DFT results

DFT (r2SCAN) run on KNa(OCN)2 (R3m) finished: energy of formation = -1.0 eV per atom
DFT (r2SCAN) run on KNi2S3 (R-3m, no. 166) finished: density = 3.45 g/cm³, energy above competing phases = 13 meV/atom, cohesive energy = 3.92 eV/atom